Within r²SCAN, Hf₄Cu₂Zn₅ in No. 10 is found to have a DOS(E_F) (with SOC) of 0.64 per eV per atom and an E_coh (SOC) of 3.71 eV per atom.
Fe₂NbAl in No. 123 was studied in r²SCAN, where its Al-site V_zz equals 1.96 ×10²¹ V/m², its asymmetry parameter of the electric field gradient at Al equals 0.00, its absolute value of the nuclear quadrupole coupling constant of aluminum equals 6.95 MHz and its highest NQR transition frequency for Al equals 2.08 MHz.
Within r²SCAN, ZnIrF₆ in No. 163 is found to have a number of 3d electrons per zinc atom in filled states of 9.9, a zinc 3d band centre (filled states only, valence band top at zero) of -4.76 eV, a number of 5d electrons per iridium atom in filled states of 6.4, an iridium 5d band centre (filled states only, valence band top at zero) of -3.21 eV, a number of 2p electrons per fluorine atom in filled states of 5.6 and a fluorine 2p band centre (filled states only, valence band top at zero) of -4.74 eV.
PrAu₂Si₂ in No. 139 was studied in r²SCAN, where its maximum ρλ over the transport axes equals 17.6 ×10⁻¹⁶ Ω m².
Cu5Au2Al2 in C2/m was studied in r²SCAN, where its number of 3d electrons per copper atom in filled states equals 9.8, its centroid of the occupied Cu 3d PDOS (E_F = 0) equals -3.22 eV, its number of 5d electrons per gold atom in filled states equals 9.6, its centroid of the occupied Au 5d PDOS (E_F = 0) equals -5.39 eV, its number of 3p electrons per aluminum atom in filled states equals 2.7 and its centroid of the occupied Al 3p PDOS (E_F = 0) equals -4.06 eV.
C₃₄H₃₈N₄O₂ in No. 2 was studied in r2SCAN+rVV10, where its electron effective mass for density of states calculations equals 6.6 m_0, its N_c at 300 K equals 4.2e+20 cm⁻³, its splitting between the lowest and second-lowest conduction bands equals 1.04 eV, its m_h* equals 6.1 m_0, its DOS effective mass m*_DOS (holes) equals 9.1 m_0 and its effective density of states for holes at T = 300 K equals 6.9e+20 cm⁻³.
Within HSE06, Bi₂S₆O₂₁ in No. 2 is found to have a computed minimum direct band gap of 6.06 eV, a computed energy gap including spin-orbit interaction of 4.85 eV and a computed lowest direct energy gap with spin–orbit effects of 4.89 eV.
Within r²SCAN, Ca₂Pd₄Si₃ in No. 64 is found to have an ε′(633 nm) of -6.2 and a dielectric loss factor ε″ at 633 nm wavelength of 15.
Within r²SCAN, RbCoZrS₃ in No. 11 is found to have an electron effective mass of 0.76 m_0.
Within r²SCAN, CaSiP₂ in No. 122 is found to have an energy above the convex hull of 27 meV atom⁻¹, a cohesion energy of 4.18 eV per atom and a theoretical density of 2.49 g/cc.
Within r²SCAN, W3Mo in Cmcm is found to have a shear modulus of 152 GPa, a Young's modulus of 393 GPa, a Poisson ratio of 0.29, a theoretical density of 17 g/cc, a B of 309 GPa and an A^U of 0.06.
Within r²SCAN, LaPdAl in Pnma is found to have an E_form of -0.8 eV per atom.